At the harmonic transition-state theory on optB88-vdW//rev-vdW-DF2 level, C54-TiSi₂(111), Si-terminated: cyclo[CH(SiI₂)CHCHCHCH]* → cyclo[CH(SiI)CHCHCHCH]* + I* (remark: the same calculation in rev-vdW-DF2 missed its lab check on barriers) shows a log10(k_1/s⁻¹), forward step, T = 200 °C of 11.3, a log10(k_1/s⁻¹), forward step, T = 300 °C of 11.5, a log10(k_1/s⁻¹), forward step, T = 400 °C of 11.6 and a log10 of the backward rate constant in site⁻¹ s⁻¹ at 300 °C and unit coverages of 10.6.